r2SCAN predicts that Hf segregated at the Σ3 (111)[11̄0] symmetric tilt grain boundary in fcc Cu (replacing copper 2.1 Å from the grain-boundary plane, one solute atom for every 0.66 nm²) (remark: this method missed its lab check) has a segregation energy relative to a substitutional site in bulk Cu (negative = favorable segregation) of 0.05 eV.
r2SCAN gives missing O atom near the interface of amorphous HfO₂ with amorphous In₃GaZn₂O₈ (1.2 Å into the amorphous In3GaZn2O8 from interface 1, total charge +2, reaction: H in the O vacancy + H on a nearby anion → the vacancy + H2) (remark: one path at one site in one model; the H2 is bound to the site; only H's modes are counted; not checked against measurements) a zero-point energy contribution to the forward reaction barrier for hydrogen (¹H) of -0.079 eV, a zero-point correction to the forward migration or reaction barrier for ²H of -0.056 eV, a zero-point energy correction to the reverse barrier for hydrogen of -0.011 eV, a ZPE correction to the reverse activation energy (D) of -0.008 eV, a ZPE correction to ΔE_rxn with ordinary hydrogen (protium) of -0.067 eV and a reaction ZPE change, products minus reactants, with D of -0.048 eV.
HSE06 gives polar Pca2₁ Hf₀.₅Zr₀.₅O₂ with cation-site fractions of 3.12% La and 3.12% Ta (no applied stress, one SQS realization with cell contents Hf₁₅Zr₁₅LaTaO₆₄) (remark: not checked against measurements) a unit-cell parameter a of 5.272 Å, a unit-cell parameter b of 5.063 Å and a c of 5.090 Å.
harmonic transition-state theory on r2SCAN+rVV10//rev-vdW-DF2 predicts that PF_ads → F_ads + P_ads on the (111) surface of iridium (remark: the same calculation in rev-vdW-DF2 missed its lab check on barriers) has a log10 kf(200 °C) in s⁻¹ of 0.6, a log10 kf(300 °C) in s⁻¹ of 2.7, a log10 kf(400 °C) in s⁻¹ of 4.3 and a common logarithm of the rate constant of the back reaction in s⁻¹ per site, at 300 °C and unit coverages of 8.1.
r2SCAN gives the (011) twin boundary of monoclinic HfO₂ (remark: may depend on the cell's size) a smallest Hf-Hf interatomic spacing of 3.26 Å, a closest Hf-O distance of 1.99 Å and a smallest O-O interatomic spacing of 2.47 Å.
r2SCAN+rVV10 predicts that 2D monolayer MoS₂ with substituted S sites at an areal density of 8.6 nm⁻² (2 O per site) (periodic surface cell, 1.40 nm² in area) (remark: a rebuilt layer, which a real surface needn't reach) has a vacuum-referenced valence-band maximum (VBM) of the slab of -7.18 eV and a conduction band minimum of the slab relative to vacuum of -6.55 eV.
CCSD(T) with measured sublimation enthalpies and rev-vdW-DF2's formation energy of the solid predicts that the reaction Ni(acac)2(g) + 5 AlH3(N(CH3)3)(g) → NiAl3(s) + 2 AlH2(acac)(g) + 5 N(CH3)3(g) + 11/2 H2(g) (acac: acetylacetonate) has an enthalpy of reaction at 298 K of -3.76 eV.
r2SCAN+rVV10 gives atomic F adsorbed on fluorinated wurtzite ZnO(0001), with 5.6 bridging F per nm² (coverage 0.92 per nm²) (remark: the program warned about an electronic state; a self-trapped state could be lower; the gap nearly closes, so it's sensitive to the cell and method; the slab has an unscreened polarization field) a non-local van der Waals contribution to the adsorption energy of -0.08 eV, a change in vibrational zero-point energy (ZPE) due to adsorption of 0.05 eV and a highest-frequency harmonic mode of the adsorbate of 335 cm^-1.
B2GP-PLYP-D3(BJ)//ωB97X-D3(BJ) predicts that gaseous PbO2 (name: lead dioxide) (remark: not checked against measurements) has an IE_v of 11.06 eV, an adiabatic IE with rearrangement upon ionization of 7.55 eV, a vertical EA of 1.08 eV, an electron affinity E(optimized neutral) − E(optimized anion) of 2.17 eV and a first VDE of the corresponding monoanion of 3.19 eV.
ωB97M-V/C-PCM//B3LYP-D4 predicts that Ge–O scission by HF₂⁻(aq) in the Ge(OH)₃-OSiH₃ cluster representing the oxide of SiGe (3 extra explicit H2O, [etchant] = 1 M, associative pathway) (remark: this method missed its lab check) has a relative Gibbs energy of the pre-reactive complex (25 °C, separated reactants as zero) of 6.3 kJ/mol, a G_rel of the 1st TS (forming Ge–F bond, 25 °C, zero at separated reactants) of 19.7 kJ/mol, a Gibbs free energy of the intermediate (adduct) relative to the separated reactants at 25 °C of 3.1 kJ/mol, a Gibbs free energy of TS2 (Ge–O bond cleavage with H transfer) relative to the separated reactants at 25 °C of 28.6 kJ/mol and a free energy of the product complex with respect to the isolated reactants at 25 °C of -13.0 kJ/mol.
r2SCAN-D4//ωB97X-D3(BJ) predicts that H⁺ fragment ion production via e⁻ + CH₂CHO → CHCHO + H⁺ + 2e⁻ in the gas phase (parent molecule: vinoxy radical) (remark: not checked against measurements; a species has a lower, rearranged form) has a thermodynamic energy threshold E_thr at 0 K of 18.15 eV.
r2SCAN-D4//ωB97X-D3(BJ) gives the post-reaction complex of the ligand exchange MoBr₄ + AlH(CH₃)₂ → MoHBr₃ + Al(CH₃)₂Br in the gas phase (2S+1 = 3) (remark: not checked against measurements) a H − H(separated reactants) at 298 K of -119.3 kJ/mol.
scalar-relativistic r2SCAN predicts that a neutral B atom interacting with a neutral Ti atom in vacuum (most stable electronic state found, plus sign indicates excess positive charge on the Ti side) has a μ at 0.1 Å separation of 1.80 D, a μ at 0.125 Å separation of 1.58 D, a μ at 0.15 Å separation of 1.37 D, a μ at 0.2 Å separation of 1.06 D, a μ at 0.25 Å separation of 2.69 D and a μ at 0.3 Å separation of 2.38 D.
r2SCAN+rVV10 predicts that the reaction Si-N + H2 → Si-H + H-N of one molecule with one Si-N bond in a-SiOCN (11 at.% H, Si₄₀O₄₀N₁₈C₁₀H₁₄ supercell) (at one 1.71 Å bond picked as typical, with the attacked Si bonded to 1 O and 3 N, and the leaving N to 3 Si at angles of 117° and 135° to the bond, with the molecule beside it, before it reacts) (remark: the glass is a bond-switching model) has a Si(attacked)–N(leaving) distance of 1.73 Å, a distance between the attacked Si and the attacking H of the molecule of 2.73 Å, a H···H distance (attacking atom of the molecule to transferred atom) of 0.73 Å and a distance between the leaving N and the transferred H of 2.15 Å.
ωB97M-V/SMD//B3LYP-D4 with no outer waters gives the aqueous conversion of [Ga(C10H12N2O8)]⁻ (distorted octahedral, singlet, ligand bound by 2 amine N and 4 carboxyl O) to [Ga(C10H12N2O8)(H2O)]⁻ (octahedral, singlet, ligand bound by 2 amine N and 3 carboxyl O) (balanced by liquid water; ligand, in any protonation state: ethylenediaminetetraacetate) (remark: not checked against measurements) a standard Gibbs energy change at 25 °C of 27.6 kJ/mol.
B3LYP-D4/C-PCM with 12 explicit outer waters predicts that the [NbOCl₂(OH)₂(H₂O)]⁻ anion in water (oct., spin mult. 1) has an average bond distance r(Nb–Cl) of 2.508 Å, a ⟨r(Nb–O_oxo)⟩ of 1.741 Å, a mean Nb–OH bond distance of 1.958 Å, a Nb–water bond distance (avg.) of 2.407 Å, a nHB donated to outer-shell waters of 4 and a number of hydrogen bonds accepted from outer-sphere water molecules of 7.
PBE0-D3(BJ) predicts that the gas-phase reaction tmeda → CH3N(CH3)CHCH2 + HN(CH3)2 (tmeda: tetramethylethylenediamine) (remark: not checked against measurements) has a reaction enthalpy at 298 K of 54.0 kJ/mol and a ΔS_rxn (298 K, 1 bar) of 198 J/(mol K).
rev-vdW-DF2 predicts that cyclo[CCCHCHCH]* on Mo(111) (remark: this method missed its lab check) has a formation energy relative to CH₄(g) and H₂(g) of 3.96 eV.
scalar-relativistic PBE0 gives a neutral Os atom interacting with a neutral Pt atom in vacuum (energies in the center-of-mass system, collision at zero impact parameter, lowest state found) (remark: not checked against measurements) a distance of closest approach r0 at E = 1000 eV of 0.775 Å and a distance of closest approach r0 at E = 3000 eV of 0.587 Å.
ωB97M-V//ωB97X-D3(BJ) predicts that the gas-phase dissociative ionization e⁻ + NbF5(C2H4) → NbF5 + C2H4⁺ + 2 e⁻ (remark: not checked against measurements) has a thermodynamic energy threshold E_thr at 0 K of 10.61 eV.
r2SCAN-D4//ωB97X-D3(BJ) gives the gas-phase dissociative ionization e⁻ + SiMe(vinyl) → SiMe + C2H3⁺ + 2 e⁻ (remark: not checked against measurements) a thermodynamic energy threshold E_thr at 0 K of 12.14 eV.
harmonic transition-state theory on optB88-vdW//rev-vdW-DF2 predicts that the reaction between adsorbed NH₃ and adsorbed Cl giving adsorbed NH₂ and adsorbed HCl on Si-terminated C49-TiSi₂(021) (indexed with a < c < b) (remark: the same calculation in rev-vdW-DF2 missed its lab check on barriers) has a log10(kf/s⁻¹) at 200 °C, per site at unit coverages of 3.4, a log10(kf/s⁻¹) at 300 °C, per site at unit coverages of 5.2, a log10(kf/s⁻¹) at 400 °C, per site at unit coverages of 6.4 and a common logarithm of the rate constant of the back reaction in s⁻¹ per site, at 300 °C and unit coverages of 8.2.
r2SCAN+rVV10 predicts that the reaction SiH3CH3(g) → SiH2CH3* + H* (dissociative adsorption; SiH2CH3 goes to the C atom and H to the Si atom) at an atom of a step's edge and the lower terrace's nearest (bare Si and bare C) on 4H-polytype SiC, (0001̄) surface with bilayer steps, remaining dangling bonds terminated by H (slab model with a 2.62 nm² lateral cell) has a zero-point energy correction to the adsorption energy before reaction of 0.05 eV and a zero-point vibrational energy (ZPVE) correction to the reaction energy of the product relative to the separated reactants of 0.15 eV.
ωB97X-D3(BJ) predicts that gaseous Ta(SiMe3)F4⁺ (doublet, rearranged, cation of: tetrafluoro(trimethylsilyl)tantalum) has a R_Ta–Si of 3.561 Å and a smallest Ta–F separation of 1.826 Å.